Computed values

| crystal | space group | theory | result |
|---|---|---|---|
| Nb-doped WSe2 (10^20.7 cm⁻³) grown at 1100 °C with an anion share of 0.6 | - | VASP (PBEsol with hybrid band edges) | log10 of the hole concentration in cm⁻³ 20.70; log₁₀(solubility/cm⁻³) 20.86; dopant chemical potential relative to saturation -0.107 eV |
| tetragonal Pt2ErSi2(001) surface | I4/mmm, #139 | r2SCAN meta-GGA | E_surf 1.61 J/m2 |